DFT results

Wulff-shaped particle of cubic P-43m ZrO2, bare, from bulk and surface energies alone; r²SCAN on r²SCAN+rVV10 geometries (remark: the same calculation in r2SCAN+rVV10 missed its lab check; rests on films that keep their phase only while their symmetry is held; rough under about 2 nm); equivalent sphere diameter below which it is more stable than the monoclinic (P21/c) phase (at that phase's density) 1.0 nm
Wulff-shaped particle of tetragonal (P42/nmc) Hf0.5Zr0.5O2, with water at a chemical potential of -1.5 eV from a free molecule's energy at 0 K, from bulk and surface energies alone; r²SCAN on r²SCAN+rVV10 geometries (remark: the same calculation in r2SCAN+rVV10 missed its lab check; rough under about 2 nm); equivalent sphere diameter below which it is more stable than the monoclinic (P21/c) phase (at that phase's density) 0.91 nm